First-principles data

[DFT (PBEsol)] rhombohedral FeBiO3 in R3c, rhombohedral (remark: not the ground state): ΔEf = -1.3 eV per atom
[LAK] Al4GeO8 in C2/m, (001) surface, 22.8 Å film: ionisation energy = 6.9 eV
[DFT (r2SCAN)] SrCaPCl in P4/mmm, (110) surface, 15.2 Å film: electron affinity = 2.5 eV
[r²SCAN+rVV10] Janus SnSSe in P3m1: theoretical minimum direct band gap = 1.742 eV